- the reaction Rh(CH2CHCHCH2)* + O* → Rh* + CH2CHCHCH2O* on Rh(211): harmonic transition-state theory on rev-vdW-DF2 (remark: this method missed its lab check on barriers; the saddle is only one stage's, and another may be higher; DFT didn't follow the whole path) lg(k$_f$/s⁻¹) at 200 °C, site-normalised, unit coverages -7.3, lg(k$_f$/s⁻¹) at 300 °C, site-normalised, unit coverages -3.8, lg(k$_f$/s⁻¹) at 400 °C, site-normalised, unit coverages -1.4, log10 k$_b$ (s⁻¹ per site, unit coverages) at 300 °C 3.4
- splitting of chemisorbed AlBr$_2$I into adsorbed AlBrI and a bromine adatom on Al-terminated Al$_3$Ta(110): harmonic transition-state theory on optB88-vdW//rev-vdW-DF2 (remark: the same calculation in rev-vdW-DF2 missed its lab check on barriers) base-10 logarithm of the forward reaction rate constant in s⁻¹ at 200 °C 8.8, base-10 logarithm of the forward reaction rate constant in s⁻¹ at 300 °C 9.4, base-10 logarithm of the forward reaction rate constant in s⁻¹ at 400 °C 9.9, log10 k$_b$ (s⁻¹ per site, unit coverages) at 300 °C 11.8, log10 γ at 300 °C, γ = reaction probability per gas-surface collision 0.0
- CH$_2$OH* → HCHO* + H* on the Si-terminated tetragonal MoSi$_2$(112) surface: harmonic transition-state theory on optB88-vdW//rev-vdW-DF2 (remark: the same calculation in rev-vdW-DF2 missed its lab check on barriers) base-10 logarithm of the forward reaction rate constant in s⁻¹ at 200 °C 2.5, base-10 logarithm of the forward reaction rate constant in s⁻¹ at 300 °C 4.1, base-10 logarithm of the forward reaction rate constant in s⁻¹ at 400 °C 5.2, log10 k$_b$ (s⁻¹ per site, unit coverages) at 300 °C -1.7
- CH$_2$OH* → HCHO* + H* on Ir(111): harmonic transition-state theory on RPBE//rev-vdW-DF2 base-10 logarithm of the forward reaction rate constant in s⁻¹ at 200 °C 6.4, base-10 logarithm of the forward reaction rate constant in s⁻¹ at 300 °C 7.5, base-10 logarithm of the forward reaction rate constant in s⁻¹ at 400 °C 8.3, log10 k$_b$ (s⁻¹ per site, unit coverages) at 300 °C 7.6
- reaction cyclo[C(CH3)(O)CHCHCHCH]* → (MeCp)* + O* on Ru(0001): harmonic transition-state theory on optB88-vdW//rev-vdW-DF2 (remark: the same calculation in rev-vdW-DF2 missed its lab check on barriers) base-10 logarithm of the forward reaction rate constant in s⁻¹ at 200 °C 11.6, base-10 logarithm of the forward reaction rate constant in s⁻¹ at 300 °C 11.8, base-10 logarithm of the forward reaction rate constant in s⁻¹ at 400 °C 12.0, log10 k$_b$ (s⁻¹ per site, unit coverages) at 300 °C -1.4
- the reaction (CH3)3CNH2* → (CH3)3CNH* + H* on Si-terminated tetragonal WSi2(112): harmonic transition-state theory on RPBE//rev-vdW-DF2 base-10 logarithm of the forward reaction rate constant in s⁻¹ at 200 °C 3.7, base-10 logarithm of the forward reaction rate constant in s⁻¹ at 300 °C 5.3, base-10 logarithm of the forward reaction rate constant in s⁻¹ at 400 °C 6.5, log10 k$_b$ (s⁻¹ per site, unit coverages) at 300 °C -0.6, log10 γ at 300 °C, γ = reaction probability per gas-surface collision -7.7
- splitting of chemisorbed SiH$_3$N(CH$_3$)$_2$ into adsorbed SiH$_2$N(CH$_3$)$_2$ and a hydrogen adatom on Si-terminated TaSi$_2$(10-12): harmonic transition-state theory on RPBE//rev-vdW-DF2 base-10 logarithm of the forward reaction rate constant in s⁻¹ at 200 °C 12.4, base-10 logarithm of the forward reaction rate constant in s⁻¹ at 300 °C 12.5, base-10 logarithm of the forward reaction rate constant in s⁻¹ at 400 °C 12.7, log10 k$_b$ (s⁻¹ per site, unit coverages) at 300 °C 8.1, log10 γ at 300 °C, γ = reaction probability per gas-surface collision -2.4
- CH$_3$N(C)CH$_2$CN(CH)CH$_3$* fragmentation step giving CH$_3$N(C)CH$_2$C* + CH$_3$NCH* on an Ni(111) slab: harmonic transition-state theory on RPBE//rev-vdW-DF2 base-10 logarithm of the forward reaction rate constant in s⁻¹ at 200 °C 7.7, base-10 logarithm of the forward reaction rate constant in s⁻¹ at 300 °C 8.6, base-10 logarithm of the forward reaction rate constant in s⁻¹ at 400 °C 9.3, log10 k$_b$ (s⁻¹ per site, unit coverages) at 300 °C 0.1